DFT results

K2Na3LiNi2O4 (C222); LDA+U (remark: doubtful: it includes the strain energy of another functional's geometry); mixing enthalpy with respect to I4/mmm KNa2NiO2 and I4/mmm KLi2NiO2 -123.1 meV atom⁻¹
AgCd2InS4 (I-42m); HSE03; calculated largest spacing between adjacent energy levels near the Fermi level 1.571 eV; calculated E_LUMO − E_HOMO 1.571 eV
Mn8N (Fm-3m), P-for-N substitution, 1-in-4 replacement; MGGAC; density of states within about 0.4 eV of the Fermi energy 0.725 states/eV per atom; spin polarization near the Fermi level -26.65 %; net spin magnetisation per cell 109.7 μ_B; maximum local spin moment 3.821 μ_B
Bi2SSe2 (001) (Pnma), 11.5 Å thick; HISS; calculated band gap Eg 2.02 eV